First-principles data

PBEsol predicts that Cr3FeCo8 (space group Cm) has a calculated band gap of 0.00 eV.
PBEsol+DMFT gives Pt2Co5Al7 (space group P2/m) a largest lasting moment of a d shell in the paramagnet of 0.390 μB, a largest instantaneous moment of a d shell of 1.347 μB and a mass enhancement of the quasiparticles of 1.646.
PBEsol gives V_{Zr} (q = 0) in Zr2NbCN2 (space group I4/mmm) (simulation box of 30 atoms) a density of states within about 0.4 eV of the Fermi level of 0.263 states/eV per atom.
optB88-vdW predicts that Sc substituting for Ca in CaPt3Al2 (space group P6/mmm) (25% Sc) (remark: doubtful) has a density of states within about 0.4 eV of the Fermi level of 0.330 states/eV per atom.
HSE06 gives a (100)-oriented slab of Co2PtSi2 (thickness ≈ 13 Å, indices referred to the ordered cell, Ni substituted for the outermost Co) a work function of 5.16 eV.
r2SCAN predicts that Ga8PGeAs5Sb (space group P1) (near configuration) has a calculated widest gap near the Fermi level of 0.573 eV and a calculated gap between filled and empty levels of 0.000 eV.
r2SCAN+rVV10 gives a neutral Ta vacancy in TaPt2SSe5 (space group Cm) (36-atom cell) a density of states within about 0.4 eV of the Fermi level of 0.194 states/eV per atom.
r2SCAN+D3(BJ)+SOC gives a (100)-oriented ordered Cd0.2Zn0.8Te surface (space group I-4) (slab thickness = 4.9 Å) (remark: doubtful: it includes the strain energy of another functional's geometry) a surface energy of 0.56 J/m2.